TaIr3Al2 (space group P4/mmm) by SevenNet-0 (machine-learned potential) => formation energy -0.88 eV/atom
strontium platinum arsenide SrPtAs (space group P6_3/mmc, hexagonal) by RPA@r²SCAN => formation energy -1.07 eV/atom
intermetallic CoAu2AgIn (space group P3m1, trigonal) by DFT-HSE06 => formation energy -0.03 eV/atom
ThCr2Si2-type Rh2SrAs2 by OFR2 => formation energy -0.82 eV/atom
MoGeO2 (space group C2/m) by TPSS (remark: doubtful: it includes the strain energy of another functional's geometry) => formation energy -1.27 eV/atom
Lu2La2S4TeSe (space group C2, monoclinic) by PET-OMAD-S (machine-learned potential) => formation energy -1.79 eV/atom
calcium lanthanum iron carbide CaLaFe2C2 (space group Imma, orthorhombic) by WC => formation energy -0.19 eV/atom
LiCuInAlTe4 (space group I-4) by PET-OMAD-S+D3(BJ) (machine-learned potential) => formation energy -0.35 eV/atom